## monoclinic SrCa(O2)2 (space group C2)
r2SCAN+rVV10 results
density ρ: 3.99 g/cm3
energy relative to competing phases: 12 meV/atom
cohesive energy (E_coh): 4.78 eV/atom

## wolframite-type gallium orthoniobate
hybrid DFT (HSE06) results
theoretical direct band gap: 4.80 eV